crystal  case  functional  length of the new Sb-Ge bond in the product [Å]  length of the new H-Ge bond in the product [Å]
otherwise chlorine-covered germanium (001)-(2×1) surface  reaction SbH3(g) → SbH2* + H* (dissociative adsorption) at the two atoms of one dimer (bare Ge and bare Ge), 2.56 nm² simulation cell  r2SCAN+rVV10  2.65  1.53